Computed values

PET-MAD-S 1.6 (machine-learned potential) predicts that ordered Ga0.625Al0.375As (space group P3m1) (P3m1 ordered phase, 38% dissimilar pairs) has a formation energy per atom of -0.50 eV atom⁻¹.
HSE06@PBE predicts that the aluminum arsenide AlAs (biaxially strained by -1% in the (001) plane) has a calculated band gap of 2.06 eV. As measured, unstrained AlAs (F-43m) has a band gap of 2.16 eV (approximate).